DFT results

[r²SCAN on HSE06 geometries] w-aluminium nitride, Be_Al-Vac_Al pair, charge -1, spin 3/2, about Cs symmetry, nucleus: Al with 4 N at 1.85 to 1.90 Å, 3.79 Å from the atom with the most spin, mean of 2 alike (remark: a state with opposed spins is lower; the ground state is unsure): ²⁷Al CQ = -3.48 MHz, site spin magnetisation (Voronoi-cell integration) = -0.001 electrons
[PBEsol on HSE06 geometries] sapphire (aluminum(III) oxide), La_Al-Y_Al pair, charge +1, spin 1/2, about C1 symmetry, nucleus: Al with 6 O at 1.79 to 2.01 Å, 1.97 Å from the atom with the most spin: ²⁷Al CQ = 4.27 MHz, site spin magnetisation (Voronoi-cell integration) = -0.005 electrons